A (110) slab of tetragonal Tl₂CdSnTe₄ in #121 (atoms: as cut) was studied in HSE06, as a correction to r2SCAN+rVV10, where its ionization energy I from DFT-HSE06 equals 3.58 eV and its EA (HSE06) equals 3.14 eV.

A (010) slab of monoclinic Al₅As₃S₃ in #8 was studied in HSE06, as a correction to r2SCAN+rVV10, where its ionization energy I from DFT-HSE06 equals 6.30 eV and its depth of the HSE06 conduction band edge below the vacuum level at the most stable surface equals 3.97 eV.

Within HSE06, as a correction to r2SCAN, the (100) surface of InGa2AlO6 in P21/m (against: SiC) is found to have an ionization energy I from DFT-HSE06 of 7.62 eV and an EA (HSE06) of 3.63 eV.

A (110) slab of tetragonal CuFe(NO)(CN)₅ in #107 was studied in HSE06, as a correction to r2SCAN+rVV10 (remark: a learned potential puts a cut that couldn't be used 0.14 J/m² lower), where its ionization energy I from DFT-HSE06 equals 10.53 eV and its depth of the HSE06 conduction band edge below the vacuum level at the most stable surface equals 6.60 eV.

A (010) slab of orthorhombic InO(OH) in #31 was studied in HSE06, as a correction to r2SCAN+rVV10 (remark: about 1.2 eV more on a face of like energy), where its ionization energy I from DFT-HSE06 equals 6.25 eV and its depth of the HSE06 conduction band edge below the vacuum level at the most stable surface equals 2.53 eV.

A (011) slab of weberite-type Y₃TaO₇ in #20 was studied in HSE06, as a correction to r2SCAN+rVV10, where its ionization energy I from DFT-HSE06 equals 7.23 eV and its EA (HSE06) equals 2.05 eV.

Within HSE06, as a correction to r2SCAN, the (110) surface of MgO in F-43m (atoms: as cut) is found to have an ionization energy I from DFT-HSE06 of 6.46 eV and an EA (HSE06) of 1.19 eV. When MgO (Fm-3m) is measured, the ionisation energy is 9.1 eV (UPS). When MgO (rocksalt, Fm-3m) is measured, the electron affinity is 0.85 eV (300 K).

Within HSE06, as a correction to r2SCAN+rVV10, the (10-10) surface of hexagonal InGaO3 in P63/mmc is found to have an ionization energy I from DFT-HSE06 of 7.30 eV and an EA (HSE06) of 3.99 eV.